Rb7Ga(BF4)Br7 [R3m]; G0W0@r2SCAN; calculated Eg,dir − Eg (G0W0, no excitonic effects): 0.00 eV
diboron tetrafluoride [P21/c], H_i defect; the study of a defect (r2SCAN+rVV10, against HSE06's band edges); defect formation energy for a midgap Fermi level, minimized over the allowed atomic chemical potentials: 1.94 eV
HfTa2Au (001) [P4/nmm]; DFT-r2SCAN; surface energy: 1.59 J m-2
RbHfAsSe [P21/m]; r2SCANh; calculated direct band gap: 1.13 eV; calculated band gap including spin-orbit coupling: 0.96 eV; theoretical density: 6.36 g/cm^3; decomposition energy ΔEd (compound minus competing phases): 42 meV per atom
ordered Mg0.5Hg0.5Te [I-42d]; HSE06 with spin-orbit coupling; difference between the direct and fundamental band gaps (HSE06+SOC): 0.00 eV; HSE06 energy gap without minus with spin-orbit interaction: 0.29 eV
Sr7GdMn8Se8O48 [P1]; r2SCAN+U (remark: the magnetic order is undecided); μ_0M_s: 0.10 T
Ti2AgC [P-3m1]; DFT-r2SCAN; cell volume per atom: 14.2 Å³/atom
Nb4Al4Si7C14 [P3m1], dilute Cu impurity; DFT-r2SCAN; solution energy of Cu: 2.31 eV; solution energy of Cu at the solubility limit: 2.47 eV; volume change per Cu solute atom: -0.7 Å³; enthalpy of solution at saturation relative to that from the pure element: 0.16 eV
Sr3Al2P4 [C2/c]; DFT-r2SCAN; theoretical density: 3.27 g/cm^3; decomposition energy ΔEd (compound minus competing phases): -48 meV per atom; cohesion energy: 4.10 eV per atom
CrGe2 [I4/mcm]; DFT-r2SCAN; shear modulus: 75 GPa; Young modulus: 165 GPa
MoRe2B [Cmcm], (021) surface; DFT-r2SCAN; work function φ: 4.71 eV
CaLaN3 [P4/nmm]; DFT-r2SCAN; magnetic moment per atom: 0.00 μB/atom
Cu2HgGeSe2S2 [C2]; DFT-HSE06; calculated direct band gap: 0.75 eV; calculated band gap including spin-orbit coupling: 0.73 eV
calcium strontium orthosilicate (010) [Pnma]; DFT-r2SCAN; ionisation energy: 3.91 eV
TiB4O2N4 [P-1], (001) surface; DFT-r2SCAN; ionisation energy: 6.07 eV
NdYZn2As2O2 [R3m]; DFT-HSE06 (remark: 4f levels left out); calculated E_gap: 1.62 eV
beryllium aluminate [Imma]; DFT-HSE06; calculated direct band gap: 6.67 eV; vs observed: BeAl2O4 (Pnma): band gap 9.0 eV (approximate value)
FeV3N4 [P-6m2]; DFT-r2SCAN; compression modulus: 293 GPa
Rb10LaIr9O30 [R-3m]; DFT-r2SCAN (remark: the magnetic order is undecided); maximum atomic magnetic moment μ_max: 0.93 μ_B; μ_0M_s: 0.00 T
MnFe5Al2 [P-4m2], (110) surface; DFT-r2SCAN; surface energy: 2.05 J m-2
NaReN2 [P-6m2]; DFT-r2SCAN; E_form: -0.49 eV per atom
TiNbAl2 (104) [Amm2]; DFT-r2SCAN; surface energy: 2.07 J m-2
Sc3Ta2Pb2B8 [Immm]; DFT-r2SCAN; theoretical density: 8.50 g/cm^3; decomposition energy ΔEd (compound minus competing phases): 88 meV per atom; cohesion energy: 6.28 eV per atom; DOS at EF: 0.26 per eV per atom
leiteite zinc metaarsenite; DFT-HSE06; calculated E_gap: 4.83 eV
Ir3Si7 [Im-3m]; DFT-r2SCAN; weighted surface energy of the Wulff shape: 1.42 J m-2; flatness of the equilibrium crystal shape: 1; particle elongation (Gibbs–Wulff construction): 1; equilibrium crystal shape (ECS) sphericity Ψ: 0.95; formation energy at a particle size of 5 nm: -0.308 eV per atom
Zr3AgHg2 [Cmmm], neutral V_Ag defect, silver chemical potential at its upper limit; DFT-r2SCAN; formation enthalpy: 1.50 eV
NiReAsO7 [P-3]; r2SCAN+U+rVV10; theoretical density: 6.01 g/cm^3; decomposition energy ΔEd (compound minus competing phases): 21 meV per atom
WRe3C2 [P-6m2]; DFT-r2SCAN; E_form: -0.09 eV per atom
CrTiMoO8 [P21/m]; r2SCAN+rVV10; cell volume per atom: 13.7 Å³/atom
In3Al3SiS8 [P222]; DFT-PBEsol; compression modulus: 31 GPa
CaAg3Nb11O30 [R3]; DFT-r2SCAN; theoretical density: 5.56 g/cm^3; decomposition energy ΔEd (compound minus competing phases): 25 meV per atom; cohesion energy: 6.35 eV per atom
Co2Ge3Te [P21/c]; DFT-r2SCAN; shear modulus: 67 GPa; Young modulus: 164 GPa